[r2SCAN meta-GGA] MgScZrIr (space group F-43m), In_Mg center, 1 in every 8 substituted: unit cell dimension a = 6.714 angstrom, average bond length at the dopant site (8 nearest neighbors) = 2.920 angstrom, relative change in volume per atom = 0.674 %